compound	space group	case	functional	result
trigonal Te	-	-	PBE	minimum optical phonon frequency ω_min at the Γ point (imaginary modes negative) 81.44 cm⁻¹
GaAlAs2	P3m1	-1.6% biaxial strain in the (0001) plane	PBEsol	elastic strain energy 6.234 meV atom⁻¹; avg. in-plane stress (+ = tension) -2.747 GPa